Computed values

At the r²SCAN+rVV10 level, InMe3 adsorbed on fluorinated monoclinic HfO2(-111), with 18.3 F per nm² (adsorbed without dissociation, 0.76/nm²) (remark: not checked against measurements; partly dissociated, with a bond stretched by over 18%; the surface is metastable, as it has a lower form; at best metastable, as a reacted form is lower in r2SCAN+rVV10; a bond of the surface opens) shows an adsorption energy E_ads (negative = exothermic) of -1.01 eV.

According to hybrid DFT (HSE06), the point defect V_Hf in hafnon (hafnium(IV) silicate) (charge -3, spin 1/2, about Cs symmetry, nucleus: O with 1 Si at 1.69 Å and 1 Hf at 2.35 Å, with the most spin) (remark: this charge is never the stable one) has a ¹⁷O A_iso of -39.0 MHz, an axial component of the ¹⁷O hyperfine tensor, (A∥ − A_iso)/2 of -130 MHz, a ¹⁷O C_Q of -14.7 MHz, a quadrupolar asymmetry parameter η_Q of 0.35, a spin density integrated over the atom's Voronoi cell of 0.884 electrons and a s-orbital spin population in the atom's PAW sphere of 0.011 electrons.